AgAsSeS in Pm, No. 6 by r²SCAN => 44 component of the elastic stiffness tensor in Voigt notation 12.4 GPa, 55 component of the elastic stiffness tensor in Voigt notation 12.6 GPa, 66 component of the elastic stiffness tensor in Voigt notation 22.5 GPa, 15 component of the elastic stiffness tensor in Voigt notation 6.0 GPa, 25 component of the elastic stiffness tensor in Voigt notation 2.2 GPa, 35 component of the elastic stiffness tensor in Voigt notation 10.1 GPa
Pu2F5 in C2/c, No. 15 by r²SCAN => energy above the convex hull 30 meV per atom, cohesion energy 5.52 eV/atom, mass density 9.41 g/cm³, DFT+SOC formation energy -3.896 eV/atom
La4Ni3Al16 in P4/mmm, No. 123 by r²SCAN => real dielectric function ε_1(633 nm) 4.8, imaginary part of the dielectric constant at a wavelength of 633 nm 29
EuCu5Al7 in Imm2, No. 44 by r²SCAN => Cu–Al nearest-neighbor distance 2.50 Å, shortest Cu–Cu distance 2.52 Å, shortest Al–Al distance 2.64 Å, Eu–Al nearest-neighbor distance 3.00 Å